Computed values

TM predicts that YCr2SiP (I4mm) (remark: not the ground state) has a mean density of states in a window of roughly ±0.2 eV centred on E_F of 0.656 states/eV per atom, a degree of spin polarisation around E_F of 50.86 % and a largest atomic spin magnetic moment of 1.000 Bohr magnetons.

HSE03 predicts that trigonal Pd-In compound Pd2In3 (P-3m1, trigonal) has a mean density of states in a window of roughly ±0.2 eV centred on E_F of 0.246 states/eV per atom.

LDA predicts that LaCu4Ga (Cmmm) has a mean density of states in a window of roughly ±0.2 eV centred on E_F of 0.482 states/eV per atom.

LDA (VWN) predicts that Mg2Co3Ga (R-3m) has a mean density of states in a window of roughly ±0.2 eV centred on E_F of 1.023 states/eV per atom, a degree of spin polarisation around E_F of -55.53 % and a largest atomic spin magnetic moment of 1.208 Bohr magnetons.

HISS gives cubic Mn-Ir-Co-Pb compound MnIrCoPb (F-43m, cubic) (under 12 GPa pressure) a mean density of states in a window of roughly ±0.2 eV centred on E_F of 0.306 states/eV per atom, a degree of spin polarisation around E_F of 0.44 % and a largest atomic spin magnetic moment of 4.186 Bohr magnetons.

r²SCAN gives tetragonal Hf-Ir-Al compound HfIr5Al4 (P4/mmm, tetragonal) a mean density of states in a window of roughly ±0.2 eV centred on E_F of 0.188 states/eV per atom.

AM05 predicts that monoclinic TaNbTiSi6 (tantalum niobium titanium silicide) (P2, monoclinic) has a mean density of states in a window of roughly ±0.2 eV centred on E_F of 0.247 states/eV per atom.

GGA-PBEsol gives hexagonal NbNi6Ge (niobium nickel germanide) (P-6m2, hexagonal) a mean density of states in a window of roughly ±0.2 eV centred on E_F of 0.449 states/eV per atom, a G_VRH of 78.27 GPa, an E_VRH of 210.4 GPa, a stiffness matrix element C11 of 356.5 GPa, a stiffness matrix element C12 of 171.2 GPa and a stiffness matrix element C13 of 146.0 GPa.

r²SCAN predicts that phi-AgIn2 has a mean density of states in a window of roughly ±0.2 eV centred on E_F of 0.381 states/eV per atom.

LDA+SOC gives cubic Rh-Ir compound Rh3Ir (Pm-3m, cubic) (-3% axial strain in the [001] direction) a mean density of states in a window of roughly ±0.2 eV centred on E_F of 1.240 states/eV per atom and an average v_F of 4.855 10⁵ m/s.

LDA predicts that Nb4N5 (I4/m) (+0.8% biaxial strain in the (001) plane) has a mean density of states in a window of roughly ±0.2 eV centred on E_F of 0.234 states/eV per atom.

rev-vdW-DF2 predicts that TaMoW3 (I4mm) has a mean density of states in a window of roughly ±0.2 eV centred on E_F of 0.342 states/eV per atom.

BEEF-vdW gives cubic Pd-Cu-In compound PdCu4In (F-43m, cubic) a mean density of states in a window of roughly ±0.2 eV centred on E_F of 0.324 states/eV per atom.

r2SCAN-L gives rhombohedral Ti-Mo compound Ti3Mo2 (R-3m, rhombohedral) (+2% biaxial (0001) strain at constant perpendicular cell length) a mean density of states in a window of roughly ±0.2 eV centred on E_F of 1.303 states/eV per atom, an elastic strain energy of 13.17 meV atom⁻¹ and an average in-plane stress (σ_xx + σ_yy)/2 (tensile > 0) of 6.816 GPa.

AM05 predicts that monoclinic Ir-Cu-Ag compound Ir2Cu2Ag (C2/m, monoclinic) has a mean density of states in a window of roughly ±0.2 eV centred on E_F of 0.668 states/eV per atom.

r²SCAN predicts that Ti (P6/mmm) (+1.5% uniaxial strain along [0001]) has a mean density of states in a window of roughly ±0.2 eV centred on E_F of 0.852 states/eV per atom, an average v_F of 2.330 10⁵ m/s, an elastic strain energy of 3.030 meV atom⁻¹ and a uniaxial stress σ (positive in tension) of 3.627 GPa.

HSE06 gives ScTa5 (P-62m) a mean density of states in a window of roughly ±0.2 eV centred on E_F of 0.777 states/eV per atom.

HISS predicts that orthorhombic Sn5Ge2Pb3 (Imm2, orthorhombic) has a mean density of states in a window of roughly ±0.2 eV centred on E_F of 0.121 states/eV per atom.

AM05 predicts that tetragonal SbSO (I4/mmm, tetragonal) (+2% axial strain in the [110] direction) has a mean density of states in a window of roughly ±0.2 eV centred on E_F of 0.122 states/eV per atom, an elastic strain energy of 4.096 meV atom⁻¹ and a uniaxial stress σ (positive in tension) of 3.487 GPa.

MS0 predicts that HfTiSe2Te2 (P2/m) has a mean density of states in a window of roughly ±0.2 eV centred on E_F of 0.209 states/eV per atom.

r2SCAN+SOC gives cubic Ta-Ir-Cu compound TaIrCu4 (F-43m, cubic) a mean density of states in a window of roughly ±0.2 eV centred on E_F of 0.201 states/eV per atom.

LDA (VWN) predicts that In2Sb (P63/mmc) (on the lattice of In2Bi) (remark: doubtful) has a mean density of states in a window of roughly ±0.2 eV centred on E_F of 0.416 states/eV per atom.

HISS gives V2O (P-3m1) a mean density of states in a window of roughly ±0.2 eV centred on E_F of 0.416 states/eV per atom and an average v_F of 3.576 10⁵ m/s.

HSE06 predicts that beta-MoB (Cmcm) (+3.6% biaxial strain in the (100) plane) has a mean density of states in a window of roughly ±0.2 eV centred on E_F of 0.370 states/eV per atom, an average v_F of 6.940 10⁵ m/s, an elastic strain energy of 51.99 meV atom⁻¹ and an average in-plane stress (σ_xx + σ_yy)/2 (tensile > 0) of 21.68 GPa.